formula	symmetry	method	G_Hill [GPa]	E_VRH [GPa]	ν_H	longitudinal wave velocity of the polycrystalline aggregate [km s⁻¹]	speed of sound (shear waves, polycrystal) [km s⁻¹]
orthorhombic Ba₃SiSe	Imma	DFT (PBEsol)	8.52	23.05	0.353	3.008	1.433